First-principles data

vdW-DF3-opt2 run on MoOBr2Cl2 (space group P1) finished: average volume per atom = 24 Å³/atom